Computed values

HfTiRu$_{6}$C (F$\bar{4}$3m) by TPSS (remark: doubtful: it includes the strain energy of another functional's geometry) → mixing energy relative to Hf$_{2}$Ru$_{6}$C and Ti$_{2}$Ru$_{6}$C in the Fm$\bar{3}$m structure 9.658 meV per atom